## methyl-terminated amorphous SiO<sub>2</sub> with residual OH (2.8 Si-CH<sub>3</sub> and 1.4 OH per nm²), a model of SiOCH, N,N-dimethylaniline adsorbed, 1.45 nm² cell, gas at 10 Pa
transition-state theory on optB88-vdW//r²SCAN+rVV10 results
remark: not checked against measurements; one patch of a glass that a learned potential made; the slab may have a lower form
log10 of the equilibrium fractional coverage by the intact molecule, ignoring reactions (250 °C): -4.3